First-principles data

rev-vdW-DF2 predicts that C2H4 adsorbed on the Ir (211) facet has a change in zero-point energy upon adsorption of 0.04 eV, a net adsorbate charge (Bader partitioning of the electron density) of -0.10 e, a ΔΦ upon adsorption (1 adsorbate per 1.09 nm²) of -0.40 eV and a highest harmonic vibrational frequency of the adsorbate of 3021 cm^-1.